Task: estimate the vdW-DF-C09 result for Nb<sub>3</sub>MoS<sub>8</sub> in Pmm2 (+2% uniaxial strain along [001]) (remark: doubtful).
Answer: density of states within about 0.4 eV of the Fermi level 0.578 states/eV per atom